Simulation summary

the second transition state of Al-P bond rupture in the wet etching of AlP by aqueous OH⁻ (cluster model Al(OH)2(H2O)-PH2) (3 further explicit waters, etchant at 1 mol/L, hydrolysis; at this point: H transfer) was studied in B3LYP-D4/C-PCM, where its Al-P distance (bond to the leaving group) equals 4.130 Å and its magnitude of the imaginary frequency equals 671 cm-1.